| Compound | Space group | System | Theory | Remark | Result |
|---|---|---|---|---|---|
| low quartz (silicon(IV) oxide) | - | defect pair of substitutional sulfur on the oxygen site and an oxygen monovacancy, charge +1, spin 1/2, about C1 symmetry, nucleus: O with 2 Si at 1.61 to 1.63 Å, 1.63 Å from the atom with the most spin | PBEsol on HSE06 geometries | this charge is never the stable one | ¹⁷O isotropic hyperfine coupling constant -33.9 MHz; A_dip(¹⁷O) (A∥ = A_iso + 2A_dip) -11.6 MHz; ¹⁷O CQ -4.54 MHz; net spin within the atom's Voronoi cell 0.070 electrons |
| CuAl2 | I4/mcm | C16 structure, in tension along [001], other stresses relaxed | RPBE | - | true tensile stress σ at ε = 11.2% 7.42 GPa; true tensile stress σ at ε = 11.9% 7.33 GPa; true tensile stress σ at ε = 12.5% 7.03 GPa |
| a free-standing (111) film of 5 cation layers cut from rhombohedral (R3) HfO2 | - | indexed on a 5.1 × 5.1 × 5.1 Å cell, with 1 HF taken up on each face per 44 Å² cell, faces named by its polarization as cut | r²SCAN+rVV10 | not checked against measurements; the film left that phase as it relaxed, and what it became depends on the search; sensitive to the arrangement of H; the k-mesh can miss a band edge | ionization potential E_vac − E_VBM at the positively polarized surface 7.67 eV; IP (P⁻ surface) 7.67 eV; electron affinity χ of the positively poled surface 2.63 eV; χ (P⁻ surface) 2.63 eV; calculated band gap (counting any surface states) 5.03 eV |
| Si diffusion along the Σ13 (31-40)[0001] symmetric tilt grain boundary in hcp Ru | - | - | RPBE | the same calculation in r2SCAN missed its lab check | E_segr vs the solute in its ground-state site in bulk Ru (<0 = bound) -1.36 eV |
| monoclinic zirconium(IV) oxide | - | defect pair of substitutional niobium on the zirconium site and substitutional scandium on the zirconium site, charge -1, spin 1/2, about C1 symmetry, nucleus: O with 1 Nb at 2.04 Å and 2 Zr at 2.05 to 2.18 Å, 2.04 Å from the atom with the most spin | r²SCAN on HSE06 geometries | in a test radical the isotropic part was over 25% off the all-electron value | ¹⁷O isotropic hyperfine coupling constant -0.29 MHz; A_dip(¹⁷O) (A∥ = A_iso + 2A_dip) -2.89 MHz |
| Si(111) with H beyond one per top Si atom, the excess being 6.9 per nm² | - | recoil ejection of H from the surface, hydrogen at the very top of the slab, attached through 1 H–Si bond, recoiling perpendicularly outward, 0 K, 1.15 nm² cell | r²SCAN+rVV10 on r²SCAN geometries | the same calculation in r2SCAN missed its lab check on differences between elements' cohesive energies | energy to remove a neutral H atom to infinity without relaxation 3.83 eV |
| CH3O on the (321) surface of molybdenum precovered with 2.7 CH2CHCH2 species per nm² | - | A = 1.11 nm² | optB88-vdW//rev-vdW-DF2 | the same calculation in rev-vdW-DF2 missed its lab check on clean surfaces; the layer rearranges into a higher form than its reference, and a lower one may exist | formation energy referenced to gas-phase CH4, H2O and H2 -0.64 eV; shift in adsorption energy vs. the clean surface (positive if weaker) 0.28 eV |